Calculated properties

Formula & Symmetry & System & Functional & Remark & Result \\
\hline
polar o-HfO$_{2}$ with 3.12% of the cations replaced by Ca and 1.56% of the O sites left vacant as compensation & - & (001) film, in-plane biaxial strain +1%, a single quasi-random Hf$_{31}$CaO$_{63}$ configuration, best (lowest) unconstrained path found for reversing P in 32 f.u. & HSE06 on r2SCAN+rVV10 geometries & - & calculated bandgap (at the transition state) 5.2 eV \\
perovskite SrTiO3 & - & (110) film at +1% biaxial strain, space group Cc & HSE06 on r2SCAN+rVV10 geometries & not checked against measurements; its symmetry isn't settled & calculated bandgap 3.5 eV \\
polar o-HfO$_{2}$ with 6.25% of the cations replaced by Pb and 3.12% of the O sites left vacant as compensation & - & stress-free, Hf$_{30}$Pb$_{2}$O$_{62}$ SQS supercell, one configuration & r2SCAN+rVV10 & not checked against measurements & calculated bandgap (counting any defect levels) 3.3 eV \\
gadolinium-doped wurtzite AlN (25% of cation sites) & - & stress-free, Al$_{36}$Gd$_{12}$N$_{48}$ SQS supercell, one configuration & HSE06 & this method missed its lab check; 4f levels left out & calculated bandgap (counting any defect levels) 3.9 eV \\
tetragonal (P42/nmc) Hf0.5Zr0.5O2 with Ge on 6.25% of the cation sites & - & clamped to the polar phase's (001) plane at -3% biaxial strain, in its own lowest orientation, one quasi-random Hf15Zr15Ge2O64 cell & r2SCAN+rVV10 & not checked against measurements; the tetragonal cell is distorted, and is tetragonal only on average & calculated bandgap (counting any defect levels) 4.7 eV \\
zinc blende GaN with Ca on 16.7% of the cation sites and Si on 16.7% of the cation sites & - & stress-free, one quasi-random Ga32Ca8Si8N48 cell & LDA & the same calculation in HSE06 missed its lab check & calculated bandgap (counting any defect levels) 1.6 eV \\
centrosymmetric orthorhombic (Pbcn) HfO$_{2}$ with Ni dopants on 6.25% of the metal sites and dopant-compensating vacancies on 3.12% of the O sites & - & stress-free, Hf$_{30}$Ni$_{2}$O$_{62}$ SQS supercell, one configuration & HSE06 on r2SCAN+rVV10 geometries & not checked against measurements & calculated bandgap (counting any defect levels) 4.4 eV \\
tetragonal (P42/nmc) HfO$_{2}$ doped with 6.25 at.% Si (cation basis) & - & in-plane lattice fixed to the polar phase's (001) plane at 0% biaxial strain, most stable orientation of this phase, one Hf$_{30}$Si$_{2}$O$_{64}$ special quasirandom structure & r2SCAN+rVV10 & not checked against measurements; the tetragonal cell is distorted, and is tetragonal only on average & calculated bandgap (counting any defect levels) 5.1 eV \\
layered hexagonal (held flat) AlN with Mg on 4.17% of the cation sites and O on 4.17% of the anion sites & - & stress-free, one quasi-random Al46Mg2N46O2 cell & HSE06 on r2SCAN+rVV10 geometries & this method missed its lab check & calculated bandgap (counting any defect levels) 4.6 eV \\
Mg and Ti co-doped wurtzite AlN (8.33% and 8.33% of cation sites, respectively) & - & (0001) film, in-plane biaxial strain 0%, a single quasi-random Al$_{40}$Mg$_{4}$Ti$_{4}$N$_{48}$ configuration, best (lowest) unconstrained path found for reversing P in 48 f.u. & HSE06 on r2SCAN+rVV10 geometries & - & calculated bandgap (at the transition state) 3.2 eV \\
Ca and Nb co-doped wurtzite GaN (4.17% and 2.08% of cation sites, respectively) & - & stress-free, Ga$_{45}$Ca$_{2}$NbN$_{48}$ SQS supercell, one configuration & HSE06 & this method missed its lab check & calculated bandgap (counting any defect levels) 3.1 eV \\
monoclinic P21/c Hf$_{0.5}$Zr$_{0.5}$O$_{2}$ with 6.25% cation-site Fe doping and 1.56% of O sites vacant for charge compensation & - & stress-free, Hf$_{15}$Zr$_{15}$Fe$_{2}$O$_{63}$ SQS supercell, one configuration & HSE06 on r2SCAN+rVV10 geometries & not checked against measurements & calculated bandgap (counting any defect levels) 3.8 eV \\
GaN in the sodium chloride structure with Be occupying 8.33% of the cation positions and O occupying 8.33% of the anion positions & - & stress-free, Ga$_{44}$Be$_{4}$N$_{44}$O$_{4}$ SQS supercell, one configuration & HSE06 on r2SCAN+rVV10 geometries & this method missed its lab check & calculated bandgap (counting any defect levels) 2.2 eV \\
ZrO$_{2}$ in the polar orthorhombic Pca2_1 phase & - & (111) thin film, +1% epitaxial strain, lowest unconstrained path found for ferroelectric switching of 32 f.u. & HSE06 on r2SCAN+rVV10 geometries & the saddle is unconfirmed & calculated bandgap (at the transition state) 5.6 eV \\
polar orthorhombic HfO$_{2}$ doped with 6.25% Ce (cation-site basis), dopant-ordered by filling adjacent cation planes perpendicular to the Pca2_1 c axis in turn & - & zero stress, Hf$_{30}$Ce$_{2}$O$_{64}$ supercell, homogeneous switching with the polar and spacer layers exchanging roles & HSE06 on r2SCAN+rVV10 geometries & another path to the same state is lower & calculated bandgap (at the transition state) 4.2 eV \\
polar orthorhombic (Pca21) ZrO2 with Ga on 12.5% of the cation sites and compensating vacancies on 3.12% of the O sites & - & stress-free, one quasi-random Zr28Ga4O62 cell & HSE06 on r2SCAN+rVV10 geometries & not checked against measurements; the polar phase is strongly distorted & calculated bandgap (counting any defect levels) 5.4 eV \\
RbTaO$_{3}$ & Amm2 & - & DD-PBE0 on r2SCAN+rVV10 geometries & one mode may be slightly unstable & calculated bandgap 3.8 eV \\
tetragonal ZrO$_{2}$ in P42/nmc with non-compensating O vacancies at 3.12% of the O sites & - & epitaxially constrained to the polar phase's 0% biaxially strained (111) plane, in its own most stable orientation, Zr$_{32}$O$_{62}$ cell & PBEsol & not checked against measurements & calculated bandgap (counting any defect levels) 1.0 eV \\
SrHfO$_{3}$ perovskite & - & (001) film, 0% biaxial epitaxial strain, Pnma & DD-PBE0 on r2SCAN+rVV10 geometries & not checked against measurements & calculated bandgap 6.4 eV \\
180° DW on (010) in o-Hf$_{0.75}$Zr$_{0.25}$O$_{2}$ (Pca21) & - & with the tetragonal pattern reversed and the polar layers in register, which is locally Pbca, cations ordered with one Zr in each 12-atom cell & HSE06 on r2SCAN+rVV10 geometries & not checked against measurements & calculated bandgap (of a single domain, on the supercell's k-mesh) 5.8 eV; calculated bandgap (with the walls, on the supercell's k-mesh) 5.8 eV; upward shift of the valence band top from its single-domain position -0.01 eV; CBM relative to the single-domain CBM -0.05 eV \\
polar orthorhombic (Pca21) Hf0.5Zr0.5O2 with Si on 6.25% of the cation sites & - & (111) film at -1% biaxial strain, one quasi-random Hf15Zr15Si2O64 cell & r²SCAN & not checked against measurements & calculated bandgap (counting any defect levels) 4.6 eV \\
wurtzite ZnO with Mg on 66.7% of the cation sites & - & (0001) film at -3% biaxial strain, one quasi-random Mg32Zn16O48 cell, lowest unconstrained path found for polarization reversal in 48 formula units & HSE06 on r2SCAN+rVV10 geometries & - & calculated bandgap (at the transition state) 4.0 eV \\
ZrO$_{2}$ (polar orthorhombic, No. 29) doped with Y and Ta on 6.25% and 6.25% of the cation sites respectively & - & (001) film, equibiaxial strain -2%, one SQS realization, cell contents Zr$_{28}$Y$_{2}$Ta$_{2}$O$_{64}$ & LDA & not checked against measurements & calculated bandgap (counting any defect levels) 3.6 eV \\
Ti-doped antipolar orthorhombic Pbca ZrO$_{2}$ with 6.25% of the cation sites occupied by Ti & - & in-plane lattice fixed to the polar phase's (111) plane at +1% biaxial strain, most stable orientation of this phase, one Zr$_{30}$Ti$_{2}$O$_{64}$ special quasirandom structure & r2SCAN+rVV10 & not checked against measurements & calculated bandgap (counting any defect levels) 3.3 eV \\
a 4-layer stack of BN in Ab Bc Ca Ac stacking & - & sites lettered from the bottom, anions in capitals & HSE06 on r2SCAN+rVV10 geometries & not checked against measurements & calculated bandgap 5.4 eV \\
o-HfO$_{2}$:Zr (Pca2₁, 25% of cations) with the dopants filling successive neighbouring cation planes stacked along [100] & - & stress-free Hf$_{24}$Zr$_{8}$O$_{64}$ supercell, lowest-barrier unconstrained polarization reversal pathway found in 32 f.u. & HSE06 on r2SCAN+rVV10 geometries & - & calculated bandgap (at the transition state) 5.8 eV \\
polar o-HfO$_{2}$ with 3.12% of the cations replaced by Ba and 1.56% of the O sites left vacant as compensation & - & (001) epitaxial film, biaxial strain of +3%, alloy modelled by one Hf$_{31}$BaO$_{63}$ SQS, spatially uniform switching by oxygen transit through the metal planes, via Pbcm & HSE06 on r2SCAN+rVV10 geometries & - & calculated bandgap (at the transition state) 4.5 eV \\
zinc blende GaN co-doped with 8.33% Mg and 4.17% Nb on the cation sites & - & stress-free, Ga$_{42}$Mg$_{4}$Nb$_{2}$N$_{48}$ SQS supercell, one configuration & PBEsol & the same calculation in HSE06 missed its lab check & calculated bandgap (counting any defect levels) 1.3 eV \\
zincblende ZnO with 41.7% Mg cation substitution & - & stress-free, Zn$_{28}$Mg$_{20}$O$_{48}$ SQS supercell, one configuration & LDA & the same calculation in HSE06 missed its lab check & calculated bandgap (counting any defect levels) 1.7 eV \\
polar o-HfO$_{2}$ with 18.8% of the cations replaced by Al and 4.69% of the O sites left vacant as compensation & - & zero pressure, single Hf$_{26}$Al$_{6}$O$_{61}$ SQS realization, lowest switching path found with all atoms free to move independently, 32 f.u. & HSE06 on r2SCAN+rVV10 geometries & the polar phase is strongly distorted & calculated bandgap (at the transition state) 5.7 eV \\
cadmium-doped wurtzite ZnO (4.17% of cation sites) & - & zero pressure, single Zn$_{46}$Cd$_{2}$O$_{48}$ SQS realization, lowest switching path found with all atoms free to move independently, 48 f.u. & HSE06 on r2SCAN+rVV10 geometries & - & calculated bandgap (at the transition state) 2.5 eV \\
polar o-ZrO$_{2}$ with 6.25% of the cations replaced by Gd and 1.56% of the O sites left vacant as compensation & - & (111) thin film, in-plane biaxial strain -1%, one Zr$_{30}$Gd$_{2}$O$_{63}$ quasirandom supercell, homogeneous ferroelectric switching along the polar/spacer layer-exchange path & HSE06 on r2SCAN+rVV10 geometries & 4f levels left out & calculated bandgap (at the transition state) 5.5 eV \\